Simulation summary

In2SiTe (I-42d) by r²SCAN -> electron-phonon coupling λ with 0.1 holes per atom in r2SCAN 0.44, logarithmic mean energy of the phonons that couple with 0.1 holes per atom in r2SCAN 8.8 meV, superconducting temperature by anisotropic theory with 0.1 holes per atom in r2SCAN 0.5 K, superconducting temperature with 0.1 holes per atom in r2SCAN 0.5 K
PbSeSnTe (R3m, No. 160) by r²SCAN -> electron-phonon coupling λ with 0.1 holes per atom in r2SCAN 1.07, logarithmic mean energy of the phonons that couple with 0.1 holes per atom in r2SCAN 7.4 meV, superconducting temperature by anisotropic theory with 0.1 holes per atom in r2SCAN 7.1 K, superconducting temperature with 0.1 holes per atom in r2SCAN 6.9 K
AuCuSiTe4Zn (I-4, No. 82) by r²SCAN -> electron-phonon coupling λ with 0.1 holes per atom in r2SCAN 0.33, logarithmic mean energy of the phonons that couple with 0.1 holes per atom in r2SCAN 7.8 meV, superconducting temperature by anisotropic theory with 0.1 holes per atom in r2SCAN 0.0 K, superconducting temperature with 0.1 holes per atom in r2SCAN 0.0 K
BaFSbZn (P4/nmm, No. 129) by r²SCAN -> electron-phonon coupling λ with 0.1 holes per atom in r2SCAN 0.69, logarithmic mean energy of the phonons that couple with 0.1 holes per atom in r2SCAN 6.4 meV, superconducting temperature by anisotropic theory with 0.1 holes per atom in r2SCAN 2.7 K, superconducting temperature with 0.1 holes per atom in r2SCAN 2.2 K
Cu2HgGeTeS3 (Cm) by r²SCAN -> electron-phonon coupling λ with 0.1 holes per atom in r2SCAN 0.25, logarithmic mean energy of the phonons that couple with 0.1 holes per atom in r2SCAN 11.9 meV, superconducting temperature by anisotropic theory with 0.1 holes per atom in r2SCAN 0.0 K, superconducting temperature with 0.1 holes per atom in r2SCAN 0.0 K
PSbSnZn (Cc, No. 9) by r²SCAN -> electron-phonon coupling λ with 0.1 holes per atom in r2SCAN 0.40, logarithmic mean energy of the phonons that couple with 0.1 holes per atom in r2SCAN 11.8 meV, superconducting temperature by anisotropic theory with 0.1 holes per atom in r2SCAN 0.5 K, superconducting temperature with 0.1 holes per atom in r2SCAN 0.5 K
Be2P4SiSn (I-4, No. 82) by r²SCAN -> electron-phonon coupling λ with 0.1 holes per atom in r2SCAN 0.45, logarithmic mean energy of the phonons that couple with 0.1 holes per atom in r2SCAN 30.4 meV, superconducting temperature by anisotropic theory with 0.1 holes per atom in r2SCAN 2.2 K, superconducting temperature with 0.1 holes per atom in r2SCAN 2.3 K
NaCl-type BaPo by r²SCAN -> electron-phonon coupling λ with 0.1 holes per atom in r2SCAN 0.15, logarithmic mean energy of the phonons that couple with 0.1 holes per atom in r2SCAN 5.7 meV, superconducting temperature by anisotropic theory with 0.1 holes per atom in r2SCAN 0.0 K, superconducting temperature with 0.1 holes per atom in r2SCAN 0.0 K
Cu2GeMgTe4 (I-42m, No. 121) by r²SCAN -> electron-phonon coupling λ with 0.1 holes per atom in r2SCAN 0.27, logarithmic mean energy of the phonons that couple with 0.1 holes per atom in r2SCAN 9.3 meV, superconducting temperature by anisotropic theory with 0.1 holes per atom in r2SCAN 0.0 K, superconducting temperature with 0.1 holes per atom in r2SCAN 0.0 K
Se2SrTl2 (R-3m, No. 166) by r²SCAN -> electron-phonon coupling λ with 0.1 holes per atom in r2SCAN 0.43, logarithmic mean energy of the phonons that couple with 0.1 holes per atom in r2SCAN 6.9 meV, superconducting temperature by anisotropic theory with 0.1 holes per atom in r2SCAN 0.5 K, superconducting temperature with 0.1 holes per atom in r2SCAN 0.4 K
NiSbY (F-43m, No. 216) by r²SCAN -> electron-phonon coupling λ with 0.1 holes per atom in r2SCAN 0.21, logarithmic mean energy of the phonons that couple with 0.1 holes per atom in r2SCAN 16.8 meV, superconducting temperature by anisotropic theory with 0.1 holes per atom in r2SCAN 0.0 K, superconducting temperature with 0.1 holes per atom in r2SCAN 0.0 K
CsLaHgTe3 (Cmcm) by r²SCAN -> electron-phonon coupling λ with 0.1 holes per atom in r2SCAN 0.28, logarithmic mean energy of the phonons that couple with 0.1 holes per atom in r2SCAN 5.3 meV, superconducting temperature by anisotropic theory with 0.1 holes per atom in r2SCAN 0.0 K, superconducting temperature with 0.1 holes per atom in r2SCAN 0.0 K
GaAlN2 (P3m1) by r²SCAN -> electron-phonon coupling λ with 0.1 holes per atom in r2SCAN 0.23, logarithmic mean energy of the phonons that couple with 0.1 holes per atom in r2SCAN 35.3 meV, superconducting temperature by anisotropic theory with 0.1 holes per atom in r2SCAN 0.0 K, superconducting temperature with 0.1 holes per atom in r2SCAN 0.0 K
CdInSbTe (R3m, No. 160) by r²SCAN -> electron-phonon coupling λ with 0.1 holes per atom in r2SCAN 0.36, logarithmic mean energy of the phonons that couple with 0.1 holes per atom in r2SCAN 6.3 meV, superconducting temperature by anisotropic theory with 0.1 holes per atom in r2SCAN 0.1 K, superconducting temperature with 0.1 holes per atom in r2SCAN 0.1 K
Ag2CdSiTe4 (I-42m, No. 121) by r²SCAN -> electron-phonon coupling λ with 0.1 holes per atom in r2SCAN 0.35, logarithmic mean energy of the phonons that couple with 0.1 holes per atom in r2SCAN 6.2 meV, superconducting temperature by anisotropic theory with 0.1 holes per atom in r2SCAN 0.0 K, superconducting temperature with 0.1 holes per atom in r2SCAN 0.0 K
AsB6 (R-3m, No. 166) by r²SCAN -> electron-phonon coupling λ with 0.1 holes per atom in r2SCAN 0.85, logarithmic mean energy of the phonons that couple with 0.1 holes per atom in r2SCAN 57.1 meV, superconducting temperature by anisotropic theory with 0.1 holes per atom in r2SCAN 36.3 K, superconducting temperature with 0.1 holes per atom in r2SCAN 34.8 K
stannite Cu2HgGeTe4 (I-42m) by r²SCAN -> electron-phonon coupling λ with 0.1 holes per atom in r2SCAN 0.25, logarithmic mean energy of the phonons that couple with 0.1 holes per atom in r2SCAN 8.4 meV, superconducting temperature by anisotropic theory with 0.1 holes per atom in r2SCAN 0.0 K, superconducting temperature with 0.1 holes per atom in r2SCAN 0.0 K
AgInTe3Zn (Cm, No. 8) by r²SCAN -> electron-phonon coupling λ with 0.1 holes per atom in r2SCAN 0.22, logarithmic mean energy of the phonons that couple with 0.1 holes per atom in r2SCAN 6.0 meV, superconducting temperature by anisotropic theory with 0.1 holes per atom in r2SCAN 0.0 K, superconducting temperature with 0.1 holes per atom in r2SCAN 0.0 K
CdSTe4Zn4 (Imm2, No. 44) by r²SCAN -> electron-phonon coupling λ with 0.1 holes per atom in r2SCAN 0.30, logarithmic mean energy of the phonons that couple with 0.1 holes per atom in r2SCAN 9.2 meV, superconducting temperature by anisotropic theory with 0.1 holes per atom in r2SCAN 0.0 K, superconducting temperature with 0.1 holes per atom in r2SCAN 0.0 K
hexagonal LiSbZn (P6_3mc, No. 186) by r²SCAN -> electron-phonon coupling λ with 0.1 holes per atom in r2SCAN 0.27, logarithmic mean energy of the phonons that couple with 0.1 holes per atom in r2SCAN 14.0 meV, superconducting temperature by anisotropic theory with 0.1 holes per atom in r2SCAN 0.0 K, superconducting temperature with 0.1 holes per atom in r2SCAN 0.0 K
In2SeTe (P-6m2, No. 187) by r²SCAN -> electron-phonon coupling λ with 0.1 holes per atom in r2SCAN 0.69, logarithmic mean energy of the phonons that couple with 0.1 holes per atom in r2SCAN 4.0 meV, superconducting temperature by anisotropic theory with 0.1 holes per atom in r2SCAN 1.5 K, superconducting temperature with 0.1 holes per atom in r2SCAN 1.3 K
AgInSSe (I2_12_12_1, No. 24) by r²SCAN -> electron-phonon coupling λ with 0.1 holes per atom in r2SCAN 0.52, logarithmic mean energy of the phonons that couple with 0.1 holes per atom in r2SCAN 7.3 meV, superconducting temperature by anisotropic theory with 0.1 holes per atom in r2SCAN 1.1 K, superconducting temperature with 0.1 holes per atom in r2SCAN 1.0 K
In3AlP4 (P-43m) by r²SCAN -> electron-phonon coupling λ with 0.1 holes per atom in r2SCAN 0.30, logarithmic mean energy of the phonons that couple with 0.1 holes per atom in r2SCAN 16.3 meV, superconducting temperature by anisotropic theory with 0.1 holes per atom in r2SCAN 0.0 K, superconducting temperature with 0.1 holes per atom in r2SCAN 0.0 K
HgMgP4Sn2 (I-4, No. 82) by r²SCAN -> electron-phonon coupling λ with 0.1 holes per atom in r2SCAN 0.38, logarithmic mean energy of the phonons that couple with 0.1 holes per atom in r2SCAN 11.7 meV, superconducting temperature by anisotropic theory with 0.1 holes per atom in r2SCAN 0.3 K, superconducting temperature with 0.1 holes per atom in r2SCAN 0.3 K
orthorhombic ZnSb (Pbca) by r²SCAN -> electron-phonon coupling λ with 0.1 holes per atom in r2SCAN 0.55, logarithmic mean energy of the phonons that couple with 0.1 holes per atom in r2SCAN 10.2 meV, superconducting temperature by anisotropic theory with 0.1 holes per atom in r2SCAN 1.8 K, superconducting temperature with 0.1 holes per atom in r2SCAN 1.8 K
CCuNSe (R3m, No. 160) by r²SCAN -> electron-phonon coupling λ with 0.1 holes per atom in r2SCAN 0.20, logarithmic mean energy of the phonons that couple with 0.1 holes per atom in r2SCAN 10.0 meV, superconducting temperature by anisotropic theory with 0.1 holes per atom in r2SCAN 0.0 K, superconducting temperature with 0.1 holes per atom in r2SCAN 0.0 K
Mg3Se4Zn (P-43m, No. 215) by r²SCAN -> electron-phonon coupling λ with 0.1 holes per atom in r2SCAN 0.50, logarithmic mean energy of the phonons that couple with 0.1 holes per atom in r2SCAN 6.5 meV, superconducting temperature by anisotropic theory with 0.1 holes per atom in r2SCAN 0.7 K, superconducting temperature with 0.1 holes per atom in r2SCAN 0.7 K
w-AlN by r²SCAN -> electron-phonon coupling λ with 0.1 holes per atom in r2SCAN 0.34, logarithmic mean energy of the phonons that couple with 0.1 holes per atom in r2SCAN 34.9 meV, superconducting temperature by anisotropic theory with 0.1 holes per atom in r2SCAN 0.5 K, superconducting temperature with 0.1 holes per atom in r2SCAN 0.4 K
pyrite-type CdS2 (Pa-3, No. 205) by r²SCAN -> electron-phonon coupling λ with 0.1 holes per atom in r2SCAN 0.30, logarithmic mean energy of the phonons that couple with 0.1 holes per atom in r2SCAN 20.5 meV, superconducting temperature by anisotropic theory with 0.1 holes per atom in r2SCAN 0.1 K, superconducting temperature with 0.1 holes per atom in r2SCAN 0.0 K
Ga2GeTe (I-42d, No. 122) by r²SCAN -> electron-phonon coupling λ with 0.1 holes per atom in r2SCAN 0.43, logarithmic mean energy of the phonons that couple with 0.1 holes per atom in r2SCAN 12.5 meV, superconducting temperature by anisotropic theory with 0.1 holes per atom in r2SCAN 0.7 K, superconducting temperature with 0.1 holes per atom in r2SCAN 0.7 K
chalcopyrite AgGaTe2 by r²SCAN -> electron-phonon coupling λ with 0.1 holes per atom in r2SCAN 0.33, logarithmic mean energy of the phonons that couple with 0.1 holes per atom in r2SCAN 7.0 meV, superconducting temperature by anisotropic theory with 0.1 holes per atom in r2SCAN 0.0 K, superconducting temperature with 0.1 holes per atom in r2SCAN 0.0 K
Ga4Sb2SeSn (I-42m, No. 121) by r²SCAN -> electron-phonon coupling λ with 0.1 holes per atom in r2SCAN 0.66, logarithmic mean energy of the phonons that couple with 0.1 holes per atom in r2SCAN 11.1 meV, superconducting temperature by anisotropic theory with 0.1 holes per atom in r2SCAN 3.4 K, superconducting temperature with 0.1 holes per atom in r2SCAN 3.4 K